First-principles data

DFT (LDA) gives Hg substituting for Zn in Ir3Zn2 [R-3m] (1 in 14) a DOS within ~0.4 eV of EF of 0.727 states/eV per atom.

HSE12s predicts that the rock-salt lead polonide(001) surface (film thickness 13.1 Å) has an electron affinity χ of 3.63 eV.

HISS gives TaMoFe4 [P-3m1, #164] a DOS within ~0.4 eV of EF of 0.370 states/eV per atom, an electron spin polarization in an energy window around EF of 33.41 % and a largest on-site spin moment of 3.041 μ_B.

DD-r2SCANH predicts that InAl4P4Sb [R3m, #160] has a calculated widest gap in the density of states around EF of 1.128 eV and a calculated HOMO-LUMO energy gap ΔEHL of 1.128 eV.

AK13 gives Ge substituting for V in Ca3V2O8 [C2/m] (1 in 8) a total spin moment per cell of 1 μ_B and a largest on-site spin moment of 0.696 μ_B.

rVV10 predicts that substitutional La on the Hf site (LaHf) in HfZr2S4Se2 [P3m1, #156] (1/4 substitution) (remark: doubtful) has a substitution energy E_sub of 0.62 eV.

WC gives MoCoGa [F-43m, #216] (remark: doubtful: it includes the strain energy of another functional's geometry) a formation enthalpy of -0.16 eV/atom.

hybrid DFT (HSE06) gives P substituting for N in Li2UN2 [P-3m1] (1 in 18) (remark: doubtful: it includes the strain energy of another functional's geometry) a substitution energy E_sub of 1.50 eV.